First-principles data

Within HSE06+D3(BJ), CBr4N2S3 (#33) (at 1 GPa) (remark: doubtful) is found to have a directionally averaged hole effective mass (harmonic mean) of 2.294 m₀. Co4NiCu5 (#8) (-1.2% biaxial strain in the (100) plane) was studied in PET-OMat-S (machine-learned potential), where its V/N equals 11.2 Å^3/atom.